Simulation summary

1. KCuPO4 (Cmce): r²SCAN shifted to the HSE06 gap refractive index along the a axis at 589 nm 1.75, index of refraction for b-polarized light (589 nm) 1.63, c-axis refractive index at 589 nm 1.70
2. O$_{8}$SnTiZr$_{2}$ (P2): r²SCAN shifted to the HSE06 gap index of refraction for b-polarized light (589 nm) 2.11, refractive index at 589 nm in a direction 43° from the a axis 2.18, refractive index n for 589 nm light polarised at 44° to the c axis 2.20
3. Ca$_{2}$LiN$_{4}$Re (P2$_{1}$/m): r²SCAN shifted to the HSE06 gap index of refraction for b-polarized light (589 nm) 2.49, refractive index n for 589 nm light polarised at 3° to the c axis 2.52, refractive index n for 589 nm light polarised nearly normal to the b–c plane 2.59
4. Fe2Ge3 (P-4c2): r²SCAN shifted to the HSE06 gap real part of the refractive index at 589 nm with the electric field perpendicular to c 4.86, c-axis refractive index at 589 nm 4.19
5. Br$_{2}$CuFRb (P2$_{1}$/m): r²SCAN+rVV10 shifted to the HSE06 gap n(589 nm) for E ⊥ bc 1.87, c-axis refractive index at 589 nm 2.01, index of refraction for b-polarized light (589 nm) 2.66
6. BaPbSeTe (P4/mmm): r²SCAN+rVV10 shifted to the HSE06 gap real part of the refractive index at 589 nm with the electric field perpendicular to c 5.87, c-axis refractive index at 589 nm 4.14
7. CsK2AsS4 (I-42m): r²SCAN+rVV10 shifted to the HSE06 gap real part of the refractive index at 589 nm with the electric field perpendicular to c 1.94, c-axis refractive index at 589 nm 1.92
8. BiOS$_{2}$Y (P4/nmm): r²SCAN+rVV10 shifted to the HSE06 gap real part of the refractive index at 589 nm with the electric field perpendicular to c 4.44, c-axis refractive index at 589 nm 3.01